ErCo9Si2 in I41/amd was studied in r2SCAN, where its ħω_p equals 2.73 eV, its r.m.s. Fermi speed equals 2.08 ×10⁵ m/s, its ρλ equals 17.2 ×10⁻¹⁶ Ω m², its smallest principal plasma frequency equals 2.48 eV, its largest principal plasma frequency equals 3.18 eV and its electrical resistivity times electron mean free path (ρ·λ) for transport along the best axis equals 12.3 ×10⁻¹⁶ Ω m².

Within r2SCAN, RhIr2Sn4 in R-3m is found to have a ħω_p of 5.18 eV, a r.m.s. Fermi speed of 7.58 ×10⁵ m/s, a ρλ of 14.7 ×10⁻¹⁶ Ω m², a smallest principal plasma frequency of 2.86 eV, a largest principal plasma frequency of 6.02 eV and an electrical resistivity times electron mean free path (ρ·λ) for transport along the best axis of 10.9 ×10⁻¹⁶ Ω m².

V4Ge2C in Pbam was studied in r2SCAN, where its ħω_p equals 2.52 eV, its r.m.s. Fermi speed equals 2.20 ×10⁵ m/s, its ρλ equals 19.8 ×10⁻¹⁶ Ω m², its smallest principal plasma frequency equals 2.08 eV, its largest principal plasma frequency equals 2.88 eV and its electrical resistivity times electron mean free path (ρ·λ) for transport along the best axis equals 17.1 ×10⁻¹⁶ Ω m².

Within r2SCAN+U, MnRh2IrO8 in Cmmm is found to have a ħω_p of 1.95 eV, a r.m.s. Fermi speed of 2.13 ×10⁵ m/s, a ρλ of 29.3 ×10⁻¹⁶ Ω m², a smallest principal plasma frequency of 1.82 eV, a largest principal plasma frequency of 2.16 eV and an electrical resistivity times electron mean free path (ρ·λ) for transport along the best axis of 24.6 ×10⁻¹⁶ Ω m².

Within r2SCAN, SrMgCu2Ge2 in P-3m1 is found to have a ħω_p of 4.70 eV, a r.m.s. Fermi speed of 6.38 ×10⁵ m/s, a ρλ of 14.8 ×10⁻¹⁶ Ω m², a smallest principal plasma frequency of 4.02 eV, a largest principal plasma frequency of 5.00 eV and an electrical resistivity times electron mean free path (ρ·λ) for transport along the best axis of 13.4 ×10⁻¹⁶ Ω m².

Within r2SCAN, NpIr2 in Fd-3m is found to have a ħω_p of 3.60 eV, a r.m.s. Fermi speed of 2.76 ×10⁵ m/s, a ρλ of 11.5 ×10⁻¹⁶ Ω m² and a spin polarization of the current of 5 %.

Within r2SCAN, La2Pt4As3P in P-4m2 is found to have a ħω_p of 3.79 eV, a r.m.s. Fermi speed of 6.45 ×10⁵ m/s, a ρλ of 23.0 ×10⁻¹⁶ Ω m², a smallest principal plasma frequency of 2.69 eV, a largest principal plasma frequency of 4.24 eV and an electrical resistivity times electron mean free path (ρ·λ) for transport along the best axis of 18.2 ×10⁻¹⁶ Ω m².

Within r2SCAN, Zr2NiGa8 in P4/mmm is found to have a ħω_p of 4.58 eV, a r.m.s. Fermi speed of 6.52 ×10⁵ m/s, a ρλ of 16.2 ×10⁻¹⁶ Ω m², a smallest principal plasma frequency of 3.36 eV, a largest principal plasma frequency of 5.08 eV and an electrical resistivity times electron mean free path (ρ·λ) for transport along the best axis of 13.4 ×10⁻¹⁶ Ω m².

Within r2SCAN, Mg2CuIn2 in Ibam is found to have a ħω_p of 6.25 eV, a r.m.s. Fermi speed of 9.05 ×10⁵ m/s, a ρλ of 12.2 ×10⁻¹⁶ Ω m², a smallest principal plasma frequency of 5.50 eV, a largest principal plasma frequency of 6.67 eV and an electrical resistivity times electron mean free path (ρ·λ) for transport along the best axis of 10.7 ×10⁻¹⁶ Ω m².

Sc4Ga3Si in Pmm2 was studied in r2SCAN, where its ħω_p equals 3.10 eV, its r.m.s. Fermi speed equals 3.17 ×10⁵ m/s, its ρλ equals 17.4 ×10⁻¹⁶ Ω m², its smallest principal plasma frequency equals 2.45 eV, its largest principal plasma frequency equals 4.05 eV and its electrical resistivity times electron mean free path (ρ·λ) for transport along the best axis equals 10.2 ×10⁻¹⁶ Ω m².

Within r2SCAN, ZrFeCoSi2 in I-4m2 is found to have a ħω_p of 4.02 eV, a r.m.s. Fermi speed of 4.08 ×10⁵ m/s, a ρλ of 13.8 ×10⁻¹⁶ Ω m², a smallest principal plasma frequency of 3.50 eV, a largest principal plasma frequency of 4.90 eV and an electrical resistivity times electron mean free path (ρ·λ) for transport along the best axis of 10.4 ×10⁻¹⁶ Ω m².

Y3CoAl3Si2 in P-62m was studied in r2SCAN, where its ħω_p equals 2.77 eV, its r.m.s. Fermi speed equals 4.59 ×10⁵ m/s, its ρλ equals 30.5 ×10⁻¹⁶ Ω m², its smallest principal plasma frequency equals 2.56 eV, its largest principal plasma frequency equals 3.16 eV and its electrical resistivity times electron mean free path (ρ·λ) for transport along the best axis equals 22.3 ×10⁻¹⁶ Ω m².

Within r2SCAN, TiTaB3 in Cmcm is found to have a ħω_p of 4.03 eV, a r.m.s. Fermi speed of 6.51 ×10⁵ m/s, a ρλ of 21.1 ×10⁻¹⁶ Ω m², a smallest principal plasma frequency of 3.71 eV, a largest principal plasma frequency of 4.43 eV and an electrical resistivity times electron mean free path (ρ·λ) for transport along the best axis of 17.8 ×10⁻¹⁶ Ω m².

Zr3RhPd2 in Cmmm was studied in r2SCAN, where its ħω_p equals 4.98 eV, its r.m.s. Fermi speed equals 4.20 ×10⁵ m/s, its ρλ equals 8.90 ×10⁻¹⁶ Ω m², its smallest principal plasma frequency equals 3.86 eV, its largest principal plasma frequency equals 5.60 eV and its electrical resistivity times electron mean free path (ρ·λ) for transport along the best axis equals 7.20 ×10⁻¹⁶ Ω m².

SnBi2As3 in I4/mmm was studied in r2SCAN+rVV10, where its ħω_p equals 5.91 eV, its r.m.s. Fermi speed equals 9.26 ×10⁵ m/s, its ρλ equals 14.2 ×10⁻¹⁶ Ω m², its smallest principal plasma frequency equals 5.69 eV, its largest principal plasma frequency equals 6.34 eV and its electrical resistivity times electron mean free path (ρ·λ) for transport along the best axis equals 12.0 ×10⁻¹⁶ Ω m².

Within r2SCAN, LaMgIr2Ga2 in P-3m1 is found to have a ħω_p of 4.74 eV, a r.m.s. Fermi speed of 7.10 ×10⁵ m/s, a ρλ of 16.3 ×10⁻¹⁶ Ω m², a smallest principal plasma frequency of 2.77 eV, a largest principal plasma frequency of 5.47 eV and an electrical resistivity times electron mean free path (ρ·λ) for transport along the best axis of 12.4 ×10⁻¹⁶ Ω m².

Within r2SCAN, Mg2CoSi2 in C2/m is found to have a ħω_p of 3.98 eV, a r.m.s. Fermi speed of 5.49 ×10⁵ m/s, a ρλ of 18.0 ×10⁻¹⁶ Ω m², a smallest principal plasma frequency of 3.08 eV, a largest principal plasma frequency of 4.91 eV and an electrical resistivity times electron mean free path (ρ·λ) for transport along the best axis of 12.2 ×10⁻¹⁶ Ω m².

Within r2SCAN, Ca4AgAuN2 in Amm2 is found to have a ħω_p of 0.85 eV, a r.m.s. Fermi speed of 3.66 ×10⁵ m/s, a ρλ of 286 ×10⁻¹⁶ Ω m², a smallest principal plasma frequency of 0.10 eV, a largest principal plasma frequency of 1.08 eV and an electrical resistivity times electron mean free path (ρ·λ) for transport along the best axis of 186 ×10⁻¹⁶ Ω m².

TiMnAs2 in P-3m1 was studied in r2SCAN, where its ħω_p equals 4.28 eV, its r.m.s. Fermi speed equals 5.34 ×10⁵ m/s, its ρλ equals 15.0 ×10⁻¹⁶ Ω m², its smallest principal plasma frequency equals 4.23 eV, its largest principal plasma frequency equals 4.37 eV and its electrical resistivity times electron mean free path (ρ·λ) for transport along the best axis equals 14.9 ×10⁻¹⁶ Ω m².

Au3Zn2Al in Cmmm was studied in r2SCAN, where its ħω_p equals 8.28 eV, its r.m.s. Fermi speed equals 13.9 ×10⁵ m/s, its ρλ equals 10.4 ×10⁻¹⁶ Ω m², its smallest principal plasma frequency equals 7.98 eV, its largest principal plasma frequency equals 8.67 eV and its electrical resistivity times electron mean free path (ρ·λ) for transport along the best axis equals 9.54 ×10⁻¹⁶ Ω m².

Ba2Au4Ge3Sb in P-4m2 was studied in r2SCAN, where its ħω_p equals 4.12 eV, its r.m.s. Fermi speed equals 6.04 ×10⁵ m/s, its ρλ equals 19.1 ×10⁻¹⁶ Ω m², its smallest principal plasma frequency equals 2.77 eV, its largest principal plasma frequency equals 4.65 eV and its electrical resistivity times electron mean free path (ρ·λ) for transport along the best axis equals 15.0 ×10⁻¹⁶ Ω m².

Pd2CuAl3 in P-3m1 was studied in r2SCAN, where its ħω_p equals 6.86 eV, its r.m.s. Fermi speed equals 11.0 ×10⁵ m/s, its ρλ equals 11.8 ×10⁻¹⁶ Ω m², its smallest principal plasma frequency equals 5.84 eV, its largest principal plasma frequency equals 7.31 eV and its electrical resistivity times electron mean free path (ρ·λ) for transport along the best axis equals 10.4 ×10⁻¹⁶ Ω m².

Within r2SCAN, YMg4 in I4/m is found to have a ħω_p of 3.95 eV, a r.m.s. Fermi speed of 5.13 ×10⁵ m/s, a ρλ of 17.9 ×10⁻¹⁶ Ω m², a smallest principal plasma frequency of 3.74 eV, a largest principal plasma frequency of 4.34 eV and an electrical resistivity times electron mean free path (ρ·λ) for transport along the best axis of 16.0 ×10⁻¹⁶ Ω m².

SrAu4ZnAl2 in R-3m was studied in r2SCAN, where its ħω_p equals 5.77 eV, its r.m.s. Fermi speed equals 8.86 ×10⁵ m/s, its ρλ equals 14.1 ×10⁻¹⁶ Ω m², its smallest principal plasma frequency equals 3.28 eV, its largest principal plasma frequency equals 6.67 eV and its electrical resistivity times electron mean free path (ρ·λ) for transport along the best axis equals 11.2 ×10⁻¹⁶ Ω m².